Computed values

Formula, Symmetry, Theory, Mean on site force constant (Pd) [N/m], Mean on site force constant (Pt) [N/m], Mean on site force constant (F) [N/m]
monoclinic palladium platinum fluoride PdPtF6, "P21/c, monoclinic", DFT (r2SCAN), 213, 807, 155